DFT results

With vdW-DF2, we obtain for atomic O/ZrN(100), clean surface (surface coverage 0.73 /nm²) (remark: a bond of the surface opens) a shortest bond from adsorbate O to surface Zr of 1.81 angstrom.
With r2SCAN+rVV10, we obtain for α-PbO2-type TiO2 with 2 Al and 2 Ta both substituting for Ti per 8 formula units (lowest-energy config. found, stress σ = 0) (remark: this method missed its lab check; these methods wrongly put other TiO2 phases below rutile; the α-PbO2-type cell's phonons weren't tested) a relative phase energy E − E(rutile) of -61.4 meV per formula unit.